Calculated properties

At the transition-state theory on r²SCAN+rVV10 level, the reaction Ru(tmm)(CO)3 → Ru(tmm)(CO)2* + CO (Ru(tmm)(CO)3 = tricarbonyl(trimethylenemethane)ruthenium) at a full inhibitor layer of (dimethylamino)trimethylsilane (bound by SiMe3(NMe2) + H* → SiC3H9* + C2H7N; 3.1 per nm²), less one molecule per cell, on hydroxylated monoclinic HfO2(-111) surface with 2.3 terminal and 2.3 bridging OH groups per nm² (10 Pa gas pressure, 1.31 nm² cell) (remark: not checked against measurements; the reference layer relaxed to a lower form; with estimated vibrations) shows a log10(ν / s⁻¹) of the reaction out of the adsorbed state at 250 °C of 14.4 and a log10 of the rate constant from the adsorbed state in s⁻¹ at 250 °C of -10.1.
At the transition-state theory on r²SCAN+rVV10 level, the reaction Ru(tmm)(CO)3 → Ru(tmm)(CO)2* + CO* (Ru(tmm)(CO)3 = tricarbonyl(trimethylenemethane)ruthenium) at a full inhibitor layer of methanesulfonic acid (bound by MeSO3H → CH3SO3* + ½ H2; 5.4 per nm²) on clean Cu(111) (10 Pa gas pressure, 1.48 nm² cell) (remark: not checked against measurements; a higher saddle may lie on the way; a surface atom is drawn up, over an unknown barrier; an unconfirmed saddle; the inhibitors move aside, over an unknown barrier; the reference layer relaxed to a lower form; with estimated vibrations) shows a log10(ν / s⁻¹) of the reaction out of the adsorbed state at 250 °C of 12.6 and a log10 of the rate constant from the adsorbed state in s⁻¹ at 250 °C of -7.4.
According to transition-state theory on r²SCAN+rVV10, the reaction [C7H8N]* + MoO2Cl2 → Cl* + [C7H8N]MoO2Cl at a full inhibitor layer of p-toluidine (bound by toluidine → C7H8N* + ½ H2; 5.6 per nm²) on clean (100)-oriented TiN surface (10 Pa gas pressure, 1.78 nm² cell) (remark: not checked against measurements; from a constrained structure, not a true saddle; other bonds change too; the top may be a constrained point on the way into the layer; with estimated vibrations) has a log10(ν / s⁻¹) of the reaction out of the adsorbed state at 400 °C of 10.5 and a log10 of the rate constant from the adsorbed state in s⁻¹ at 400 °C of -27.5.
According to transition-state theory on r²SCAN+rVV10, the reaction [C6H6N]* + MoO2Cl2 → Cl* + [C6H6N]MoO2Cl* at a full inhibitor layer of aniline (bound by aniline → C6H6N* + ½ H2; 4.0 per nm²) on Ru(0001) with O adatoms occupying 25% of the hcp hollow sites in a (2×2) array (10 Pa gas pressure, 1.76 nm² cell) (remark: not checked against measurements; from a constrained structure, not a true saddle; with estimated vibrations) has a log10(ν / s⁻¹) of the reaction out of the adsorbed state at 400 °C of 12.5 and a log10 of the rate constant from the adsorbed state in s⁻¹ at 400 °C of 1.9.